With r²SCAN, we obtain for MgZnO2 (space group 26, Pmc2₁) with an Ge concentration of 6.6×10²⁰ cm⁻³ on Mg sites (3.12% of them) (chemically ordered alloy, periodic neutral impurities, r2SCAN lattice of the undoped host) (remark: not checked against measurements) an average relative lattice constant change expected on relaxing the supercell of 0.111 %, a strain along the a lattice vector with the cell unconstrained of -0.082 %, a fractional change in lattice parameter b upon cell relaxation of -0.068 %, a lattice strain Δc/c₀ at zero stress of 0.484 %, a doping-induced linear strain coefficient β (ε = βN) of 1.68 Å3 and a calculated lattice-strain component of ΔEg upon doping of -0.018 eV. With r²SCAN, we obtain for R3m InGaZnO4 with Sb substituted for 4% of the Zn atoms (4.9×10²⁰ cm⁻³) (gallium and zinc occupying different crystal layers, neutral dopant superlattice, r2SCAN cell parameters of the undoped host, site symmetry m (Cs), SOC excluded) (remark: the same calculation in HSE06 missed its lab check) a Fermi level with the valence band maximum set to zero of 2.634 eV, a blue shift of the absorption edge of 0.892 eV, an electron Drude effective mass of 0.399 m₀ and an unscreened free-carrier plasma energy of 1.30 eV. With r²SCAN, we obtain for a Ga atom (bonded to 4 O; 3.74 Å from the defect) at interstitial H (charge -1; as H on metal; nearest metals Ga at 1.5 Å, Ga at 2.4 Å, Ga at 3.1 Å, Ga at 3.2 Å and Ga at 3.3 Å) in amorphous Ga2O3 (a-Ga2O3) (remark: not checked against measurements; a learned potential made the glass; usually not the lowest form at this charge; without the cell's charged background, about 0.2 eV higher per unit of positive charge; with the core hole its sign may differ) an initial-state chemical shift of the Ga 1s binding energy from its mean in the defect-free film of 0.00 eV and an initial-state contribution to the Ga 1s binding energy shift, referenced to the same atom with no defect present of -0.10 eV. Calculations on a free-standing 2.28 nm thick (112) film of Al3Ti in I4/mmm (D022 structure, 10 atomic layers) with r²SCAN (remark: magnetic here, unlike the bulk, perhaps spuriously; functionals differ widely on its moments) yield a N(EF) of 0.418 states/(eV atom). With r²SCAN, we obtain for an O atom (bonded to 2 In and 2 Zn; 3.08 Å from the defect) at an O vacancy holding two H (charge +2; as one H on metal and a hydroxyl; the missing O was bonded to 3 In and 1 Zn; nearest metals In at 2.0 Å, Zn at 2.3 Å, In at 2.4 Å, In at 2.8 Å and Zn at 2.8 Å) in amorphous phase of In-Ga-Zn-O with 2:1:3 cation stoichiometry (remark: such values missed their lab check; a learned potential made the glass) a C_Q(¹⁷O) of -2.27 MHz and an EFG tensor asymmetry of 0.15. Calculations on the H2O2-induced oxidation in water of the Ge–Si linkage in a GeH2(SiH3)–SiH3 cluster representing SiGe (multistep oxidation, 1 extra explicit water, 1 M etchant) with ωB97M-V/SMD//B3LYP-D4 (remark: this method missed its lab check; the change with temperature is unreliable; ωB97M-V's barriers for Ge and SiGe are far above those from measured etch rates) yield an effective activation Gibbs energy at 80 °C (maximum rise above the lowest preceding minimum, reactants included) of 149.7 kJ mol⁻¹ and a log10 k (Eyring, per bond, k in s⁻¹, 80 °C, 1 M etchant) of -9.3. With r2SCAN+rVV10, we obtain for the band of the skeletal bend at CH bonded to two C and Ir (mixed with the rock of CH3 bonded to Pt; skeletal bend at Pt bonded to four C and three Ir; the higher in wavenumber of 2 such; one mode per cell) at the reacting site after the step Pt(MeCp)Me3 → Pt(MeCp)Me2* + Me* on clean Ir(111) surface (supercell cross-section 1.0 nm²) (remark: not checked against measurements; other bonds also changed, which the equation doesn't show; the product may have lower forms) an integrated IR absorption intensity per cell, polarised along the surface normal of 2.1 km/mol. With r²SCAN, we obtain for the complex formed by interstitial H and Ca on the Hf site in m-hafnium oxide (M_tot = 1 μ_B at q = -2, M_tot = 0 μ_B at q = -3, metastable state at q = -2) (remark: one charge is never the lowest (negative U); the pair isn't bound at some charges; the host also self-traps holes; from an extrapolated curve; such barriers missed their lab check, and real ones can be far lower) a classical hole trapping barrier from configuration-coordinate potential energy curves, defect charge -3 before capture of 0.20 eV. Calculations on the reaction O-SiCl3* + NH3 → O-SiCl2(NH2)* + HCl (co-reactant's ligand exchange; following O-H* + SiCl4 → O-SiCl3* + HCl; the grafted Si is bonded to one O of the surface) on α-cristobalite SiO2(101) with 4.9 Q3 silanols (single Si-OH) per nm² (periodic surface cell, 1.63 nm²) with ωB97M-V//r2SCAN+rVV10 (remark: r2SCAN+rVV10 missed its lab check on barriers) yield a kinetic barrier, largest minimum-to-TS energy rise of 0.64 eV and a transition-state energy relative to the separated reactants of -0.03 eV. With rev-vdW-DF2, we obtain for an ordered monolayer of the phosphonic acid C11H23O3P (R-PO(OH)2 → RPO3H* + H*, R = undec-10-enyl, H* on a surface anion) on rutile SnO2, clean (110) surface (coverage 3.11 molecules nm⁻², 2 per surface cell) (remark: not checked against measurements; sensitive to the slab's thickness; a proton has passed between the heads, so the equation gives their average form) a reaction energy per molecule relative to the uncoated surface and gas-phase molecules (negative = favorable) of -4.06 eV and an area-normalized reaction energy with respect to the uncoated substrate and the vapor (negative values favorable) of -12.6 eV/nm². With harmonic transition-state theory on r2SCAN+rVV10//rev-vdW-DF2, we obtain for the reaction RuO4* → RuO3* + O* on Ru(0001) precovered with 5.9 CH3 per nm² (1.02 nm² cell) (remark: the same calculation in rev-vdW-DF2 missed its lab check on clean surfaces' barriers; any barrier to entering the layer is left out; may be too fast, as any rise to the separated fragments isn't counted) a log10 of the unblocked reaction probability per gas-surface encounter at 300 °C (no blocking by the layer) of 0.0. With r2SCAN molecular dynamics, we obtain for the recoil ejection of Mo from the surface of clean Mo(100) surface (E_recoil = 6.766 eV, directed along the outward normal, on the topmost Mo (9 Mo–Mo bonds to the slab), A_cell = 0.79 nm², T = 0 K, single run) an outward normal displacement of Mo at t = 167.36 fs of 3.56 Å, an outward normal displacement of Mo at t = 209.36 fs of 4.00 Å and an outward normal displacement of Mo at t = 269.36 fs of 4.53 Å. Calculations on an In atom (with a share of the trapped electrons; neighbours O at 2.16, 2.23, 2.24, 2.25 and 2.52 Å; nearest metal Zn at 2.75 Å; 2.0 Å from the defect) at an O vacancy (charge 0; the missing O was bonded to 3 In and 1 Zn; nearest metals Zn at 1.7 Å, In at 2.0 Å, In at 2.2 Å, In at 2.8 Å and Zn at 3.0 Å) in amorphous In-Ga-Zn oxide (In:Ga:Zn = 5:1:3) with HSE06 ΔSCF on r2SCAN geometries (remark: not checked against measurements; a learned potential made the glass; it may ionize in a larger cell) yield an EB(In 3d) − ⟨EB(In 3d, defect-free film)⟩ of -0.69 eV. With r²SCAN, we obtain for an extra Mo atom in amorphous Ga2O3 (charge +4, mean over cells' lowest sites) (remark: a learned potential made the glass; charge or spin leaves the guest in some cells) a N↑ − N↓ of 1 Bohr magnetons. With r2SCAN with half a core hole, we obtain for the O atom (of those within 4 Å) whose 1s level changes most at an O vacancy (charge 0) in amorphous phase of In-Ga-Zn-O with 1:3:2 cation stoichiometry (remark: such values missed their lab check; a learned potential made the glass; some sites include a lasting rearrangement of the glass) a SD (1σ) of the shift in O K-edge XANES centroid energy over 32 sites of 0.25 eV, an O K-edge absorption centroid shift relative to the same atom without the defect, averaged over the 10 sites coordinated by 2 Ga and 1 Zn of 0.10 eV, an O K-edge absorption centroid shift relative to the same atom without the defect, averaged over the 5 sites coordinated by 1 Ga and 3 Zn of -0.01 eV, a per-atom defect-induced shift of the O K-edge centroid, averaged over the 4 O sites coordinated by 1 In, 2 Ga and 1 Zn of -0.14 eV and a per-atom defect-induced shift of the O K-edge centroid, averaged over the 3 O sites coordinated by 1 In, 1 Ga and 1 Zn of 0.07 eV. With r²SCAN, we obtain for interstitial H in cubic boron arsenide in F-43m, no. 216 (charge 0, C3v symmetry, local vibrational mode: the 4th highest of 4, a bend or wag of H across its bond to B, 2-fold degenerate, in a phonon gap) (remark: its lab check passed, but had no case like this) an ω_harm of 586 cm-1 and a harmonic wavenumber with deuterium substituted for the hydrogen atom of the defect of 449 cm-1.